According to harmonic transition-state theory on r²SCAN+rVV10//rev-vdW-DF2, the reaction Ir(CH2CHCH2)(CO)3* → Ir(CH2CHCH2)(CO)2* + CO* on Ir(111) precovered with 5.6 CO per nm² (1.61 nm² cell) (remark: the same calculation in rev-vdW-DF2 missed its lab check on clean surfaces' barriers; the barrier may be far too high, as the path may not begin at the reactant's lowest pose; may be too fast, as any rise to the separated fragments isn't counted) has a log10 of the reactive sticking coefficient at 300 °C, neglecting site blocking by the layer of 0.0. At the harmonic transition-state theory on rev-vdW-DF2 level, the elementary step CH3CH2I* → C2H5* + I* on C6H6-covered Mo(110) with 1.7 preadsorbed C6H6 per nm² (slab cell with a surface area of 1.75 nm²) (remark: this method missed its lab check on clean surfaces' barriers; any barrier to entering the layer is left out; further bonds break past the saddle) shows a log10 of the reactive sticking coefficient at 300 °C, neglecting site blocking by the layer of 0.0. According to harmonic transition-state theory on r²SCAN+rVV10//rev-vdW-DF2, the reaction H2* → 2 H* on Ru(0001) precovered with 1.3 cymene per nm² (1.59 nm² cell, cymene: p-cymene) (remark: the same calculation in rev-vdW-DF2 missed its lab check on clean surfaces' barriers; any barrier to entering the layer is left out) has a log10 of the reactive sticking coefficient at 300 °C, neglecting site blocking by the layer of 0.0. At the harmonic transition-state theory on RPBE//rev-vdW-DF2 level, the elementary step (CH3)3CNH2* → CH3C(CH2)(CH3)NH2* + H* on PF3-covered Rh(111) with 3.0 preadsorbed PF3 per nm² (slab cell with a surface area of 1.01 nm²) (remark: any barrier to entering the layer is left out; may be too fast, as any rise to the separated fragments isn't counted) shows a log10 of the reactive sticking coefficient at 300 °C, neglecting site blocking by the layer of -13.7.